First-principles data

* aqueous [Cu(C6H5O2)(OH)]⁻, linear, singlet, ligand bound by 1 phenolic O, protonated at phenolic O; ligand, in any protonation state: catecholate: ωB97M-V/SMD//B3LYP-D4 with no outer waters Wiberg bond order from Cu to the ligand's phenolic O 0.25, Wiberg bond order from Cu to hydroxide 0.30